DFT results

Hdmpd adsorbed on Ru(10-15), Hdmpd: 2,4-dimethyl-1,3-pentadiene by rev-vdW-DF2 -> shortest interfacial C–Ru bond, adsorbate C to surface Ru 2.14 Å, longest C–C bond in the adsorbed species 1.52 Å